HSE run on β-Ga2O3 in C2/m, K on Ga's site, charge -1, spin 1/2, on the Ga site with 6 O at a mean 2.00 Å, about C1 symmetry, nucleus: Ga with 4 O at 1.81 to 1.91 Å, 1.91 Å from the atom with the most spin (remark: this charge is never the stable one; the isotropic part lacks core polarization) finished: isotropic hf interaction constant a of ⁶⁹Ga = -70.2 MHz, anisotropic part (A∥ − a_iso)/2 of the ⁶⁹Ga hyperfine interaction = 1.57 MHz
DD-PBE0 on HSE06 geometries run on wurtzite GaN, pair made of Ga-site Cd and Ga-site Cd (Cd_Ga–Cd_Ga), charge +1, spin 3/2, about C1 symmetry, nucleus: Ga with 4 N at 1.94 Å, 5.18 Å from the atom with the most spin (remark: the isotropic part lacks core polarization) finished: isotropic hf interaction constant a of ⁶⁹Ga = -28.0 MHz, anisotropic part (A∥ − a_iso)/2 of the ⁶⁹Ga hyperfine interaction = 0.66 MHz
r²SCAN on HSE06 geometries run on zinc-blende GaAs, Ga-site Mn (Mn_Ga), charge -1, spin 5/2, about Td symmetry, nucleus: Ga with 4 As at 2.45 to 2.46 Å, 6.93 Å from the atom with the most spin, mean of 12 alike (remark: the isotropic part lacks core polarization; in a test radical the isotropic part was over 25% off the all-electron value) finished: isotropic hf interaction constant a of ⁶⁹Ga = 0.64 MHz, anisotropic part (A∥ − a_iso)/2 of the ⁶⁹Ga hyperfine interaction = 0.05 MHz
DD-PBE0 on HSE06 geometries run on zinc-blende GaP in F-43m, pair made of Ga-site Mg and the H interstitial (Mg_Ga–H_i), charge -1, spin 1/2, about Cs symmetry, nucleus: Ga with 4 P at 2.35 to 2.36 Å, 3.87 Å from the atom with the most spin (remark: this charge is never the stable one; the isotropic part lacks core polarization) finished: isotropic hf interaction constant a of ⁶⁹Ga = 131 MHz, anisotropic part (A∥ − a_iso)/2 of the ⁶⁹Ga hyperfine interaction = 4.95 MHz